formula	space group	case	theory	remark	result
PtSn4	Ccce, No. 68	r²SCAN meta-GGA geometry, axes labelled b, a, c from longest to shortest	LAK	-	ρλ along the a axis at constant λ 32.4 ×10⁻¹⁶ Ω m²; ρλ along the b axis at constant λ 25.9 ×10⁻¹⁶ Ω m²; (ρ₀λ)_c, constant mean free path 27.8 ×10⁻¹⁶ Ω m²; ρλ (constant λ, from direction-averaged σ) 28.4 ×10⁻¹⁶ Ω m²
full-Heusler Pd2SnY	-	structure optimized with r2SCAN	HSE06	the lattice has imaginary phonons at 295 K in one or more functionals	product of bulk resistivity and electron mean free path, ρ₀λ, for constant mean free path 14.2 ×10⁻¹⁶ Ω m²
LuPt2Si	Pnma, No. 62	r2SCAN-relaxed structure, c < b < a	r2SCAN	-	ρλ along the a axis at constant λ 35.6 ×10⁻¹⁶ Ω m²; ρλ along the b axis at constant λ 19.2 ×10⁻¹⁶ Ω m²; (ρ₀λ)_c, constant mean free path 18.4 ×10⁻¹⁶ Ω m²; ρλ (constant λ, from direction-averaged σ) 22.3 ×10⁻¹⁶ Ω m²
anti-NiAs-type rhodium monoboride	-	structure optimized with r2SCAN	r2SCAN	-	ρλ along the a axis at constant λ 22.7 ×10⁻¹⁶ Ω m²; (ρ₀λ)_c, constant mean free path 13.2 ×10⁻¹⁶ Ω m²; ρλ (constant λ, from direction-averaged σ) 18.3 ×10⁻¹⁶ Ω m²
AuLuSi	P-6m2, No. 187	structure optimized with r2SCAN	LAK	-	ρλ along the a axis at constant λ 65.7 ×10⁻¹⁶ Ω m²; (ρ₀λ)_c, constant mean free path 75.1 ×10⁻¹⁶ Ω m²; ρλ (constant λ, from direction-averaged σ) 68.6 ×10⁻¹⁶ Ω m²
AgBi6S9	C2/m, No. 12	structure optimized with r2SCAN, axes chosen so that c > a > b	PBEsol	without dispersion, so weakly bound layers or chains may lie too far apart	ρλ (constant λ, from direction-averaged σ) 64.5 ×10⁻¹⁶ Ω m²
Au7Cs4Sn2	R-3m, No. 166	structure optimized with r2SCAN	PBEsol	-	ρλ along the a axis at constant λ 64.7 ×10⁻¹⁶ Ω m²; (ρ₀λ)_c, constant mean free path 34.1 ×10⁻¹⁶ Ω m²; ρλ (constant λ, from direction-averaged σ) 49.8 ×10⁻¹⁶ Ω m²
AsLaRh	I41md, No. 109	structure optimized with r2SCAN	r2SCAN	-	ρλ along the a axis at constant λ 18.9 ×10⁻¹⁶ Ω m²; (ρ₀λ)_c, constant mean free path 32.0 ×10⁻¹⁶ Ω m²; ρλ (constant λ, from direction-averaged σ) 21.9 ×10⁻¹⁶ Ω m²
OsO2	P42/mnm	r2SCAN structure	LAK	-	ρλ along the a axis at constant λ 16.4 ×10⁻¹⁶ Ω m²; (ρ₀λ)_c, constant mean free path 21.4 ×10⁻¹⁶ Ω m²; ρλ (constant λ, from direction-averaged σ) 17.8 ×10⁻¹⁶ Ω m²
B2BaRh2	I4/mmm, No. 139	structure optimized with r2SCAN	r2SCAN	-	ρλ along the a axis at constant λ 23.8 ×10⁻¹⁶ Ω m²; (ρ₀λ)_c, constant mean free path 46.6 ×10⁻¹⁶ Ω m²; ρλ (constant λ, from direction-averaged σ) 28.4 ×10⁻¹⁶ Ω m²
cubic Laves phase HfNi2	-	structure optimized with r2SCAN	HSE06	-	product of bulk resistivity and electron mean free path, ρ₀λ, for constant mean free path 17.9 ×10⁻¹⁶ Ω m²
NbRh3	P63/mmc, No. 194	-	r2SCAN + spin-orbit coupling	not checked against measurements	ρλ along the a axis at constant λ 9.96 ×10⁻¹⁶ Ω m²; (ρ₀λ)_c, constant mean free path 8.34 ×10⁻¹⁶ Ω m²; ρλ averaged over directions at constant λ 9.35 ×10⁻¹⁶ Ω m²
dicalcium nitride	R-3m, No. 166	structure optimized with r2SCAN	r2SCAN	without dispersion, so weakly bound layers or chains may lie too far apart	ρλ along the a axis at constant λ 22.4 ×10⁻¹⁶ Ω m²; (ρ₀λ)_c, constant mean free path 334 ×10⁻¹⁶ Ω m²; ρλ (constant λ, from direction-averaged σ) 32.5 ×10⁻¹⁶ Ω m²
SnP	I4mm	-	HSE06	not checked against measurements	ρλ along the a axis at constant λ 8.95 ×10⁻¹⁶ Ω m²; (ρ₀λ)_c, constant mean free path 72.7 ×10⁻¹⁶ Ω m²; ρλ averaged over directions at constant λ 12.6 ×10⁻¹⁶ Ω m²
B2 AuLu	-	structure optimized with r2SCAN	LAK	-	product of bulk resistivity and electron mean free path, ρ₀λ, for constant mean free path 10.8 ×10⁻¹⁶ Ω m²
Ca2MgPt2	Immm	-	LAK	not checked against measurements	ρλ along the a axis at constant λ 13.0 ×10⁻¹⁶ Ω m²; ρλ along the b axis at constant λ 13.0 ×10⁻¹⁶ Ω m²; (ρ₀λ)_c, constant mean free path 20.0 ×10⁻¹⁶ Ω m²; ρλ averaged over directions at constant λ 14.8 ×10⁻¹⁶ Ω m²
AgF3Rb	I4/mcm, No. 140	structure optimized with r2SCAN	r2SCAN + spin-orbit coupling	-	ρλ along the a axis at constant λ 43.0 ×10⁻¹⁶ Ω m²; (ρ₀λ)_c, constant mean free path 22.8 ×10⁻¹⁶ Ω m²; ρλ (constant λ, from direction-averaged σ) 33.2 ×10⁻¹⁶ Ω m²
Al6Ru	Cmcm, No. 63	structure optimized with r2SCAN, axes chosen so that c > a > b	r2SCAN	-	ρλ along the a axis at constant λ 66.0 ×10⁻¹⁶ Ω m²; ρλ along the b axis at constant λ 17.0 ×10⁻¹⁶ Ω m²; (ρ₀λ)_c, constant mean free path 21.3 ×10⁻¹⁶ Ω m²; ρλ (constant λ, from direction-averaged σ) 24.8 ×10⁻¹⁶ Ω m²
In3Pd2	P-3m1, No. 164	-	RPBE	not checked against measurements	ρλ along the a axis at constant λ 13.8 ×10⁻¹⁶ Ω m²; (ρ₀λ)_c, constant mean free path 20.2 ×10⁻¹⁶ Ω m²; ρλ averaged over directions at constant λ 15.5 ×10⁻¹⁶ Ω m²
AlLuSi	Cmcm, No. 63	r²SCAN geometry, a < c < b setting	r2SCAN + spin-orbit coupling	-	ρλ along the a axis at constant λ 12.6 ×10⁻¹⁶ Ω m²; ρλ along the b axis at constant λ 30.4 ×10⁻¹⁶ Ω m²; (ρ₀λ)_c, constant mean free path 20.8 ×10⁻¹⁶ Ω m²; ρλ (constant λ, from direction-averaged σ) 18.7 ×10⁻¹⁶ Ω m²
NiAs-type niobium monosulfide	-	structure optimized with r2SCAN	PBEsol	the lattice has imaginary phonons at 295 K in one or more functionals	ρλ along the a axis at constant λ 7.82 ×10⁻¹⁶ Ω m²; (ρ₀λ)_c, constant mean free path 8.16 ×10⁻¹⁶ Ω m²; ρλ (constant λ, from direction-averaged σ) 7.93 ×10⁻¹⁶ Ω m²
Y3PbC	Pm-3m	r2SCAN structure	LAK	-	product of bulk resistivity and electron mean free path, ρ₀λ, for constant mean free path 21.7 ×10⁻¹⁶ Ω m²
Cu2S2Tl	I4/mmm, No. 139	structure optimized with r2SCAN	r2SCAN	-	ρλ along the a axis at constant λ 16.2 ×10⁻¹⁶ Ω m²; (ρ₀λ)_c, constant mean free path 55.0 ×10⁻¹⁶ Ω m²; ρλ (constant λ, from direction-averaged σ) 21.2 ×10⁻¹⁶ Ω m²
Sr3Rh8B6	Fmmm	r2SCAN structure, axes a < b < c	r2SCAN + spin-orbit coupling	-	ρλ along the a axis at constant λ 21.0 ×10⁻¹⁶ Ω m²; ρλ along the b axis at constant λ 24.3 ×10⁻¹⁶ Ω m²; (ρ₀λ)_c, constant mean free path 21.7 ×10⁻¹⁶ Ω m²; ρλ (constant λ, from direction-averaged σ) 22.3 ×10⁻¹⁶ Ω m²
B2CLaRh2	I4/mmm, No. 139	structure optimized with r2SCAN	r2SCAN + spin-orbit coupling	-	ρλ along the a axis at constant λ 12.6 ×10⁻¹⁶ Ω m²; (ρ₀λ)_c, constant mean free path 21.8 ×10⁻¹⁶ Ω m²; ρλ (constant λ, from direction-averaged σ) 14.7 ×10⁻¹⁶ Ω m²
ScRu2	P63/mmc	-	r2SCAN + spin-orbit coupling	not checked against measurements	ρλ along the a axis at constant λ 14.3 ×10⁻¹⁶ Ω m²; (ρ₀λ)_c, constant mean free path 6.83 ×10⁻¹⁶ Ω m²; ρλ averaged over directions at constant λ 10.5 ×10⁻¹⁶ Ω m²
B3C4Lu4	P-1, No. 2	r2SCAN-relaxed structure, a < b < c	r2SCAN + spin-orbit coupling	-	ρλ (constant λ, from direction-averaged σ) 25.0 ×10⁻¹⁶ Ω m²
thallium metal	Im-3m, No. 229	structure optimized with r2SCAN	r2SCAN	the lattice has imaginary phonons at 295 K in one or more functionals	product of bulk resistivity and electron mean free path, ρ₀λ, for constant mean free path 9.63 ×10⁻¹⁶ Ω m²
C15 CaPd2	Fd-3m, No. 227	structure optimized with r2SCAN	r2SCAN	-	product of bulk resistivity and electron mean free path, ρ₀λ, for constant mean free path 16.0 ×10⁻¹⁶ Ω m²
AuCaCd	Pnma, No. 62	structure optimized with r2SCAN, axes chosen so that c > a > b	PBEsol	-	ρλ along the a axis at constant λ 18.7 ×10⁻¹⁶ Ω m²; ρλ along the b axis at constant λ 14.2 ×10⁻¹⁶ Ω m²; (ρ₀λ)_c, constant mean free path 17.9 ×10⁻¹⁶ Ω m²; ρλ (constant λ, from direction-averaged σ) 16.7 ×10⁻¹⁶ Ω m²
Al3Ru2	I4/mmm, No. 139	structure optimized with r2SCAN	r2SCAN	-	ρλ along the a axis at constant λ 13.7 ×10⁻¹⁶ Ω m²; (ρ₀λ)_c, constant mean free path 31.7 ×10⁻¹⁶ Ω m²; ρλ (constant λ, from direction-averaged σ) 16.9 ×10⁻¹⁶ Ω m²
MgZn2-type Ru2Zr	-	structure optimized with r2SCAN	HSE06	-	ρλ along the a axis at constant λ 17.7 ×10⁻¹⁶ Ω m²; (ρ₀λ)_c, constant mean free path 13.7 ×10⁻¹⁶ Ω m²; ρλ (constant λ, from direction-averaged σ) 16.1 ×10⁻¹⁶ Ω m²